Calculated properties

Formula  Space group  Method  Remark  Formation energy [eV/atom]
CsNiP3O9  R3  revTPSS  doubtful: it includes the strain energy of another functional's geometry  -1.99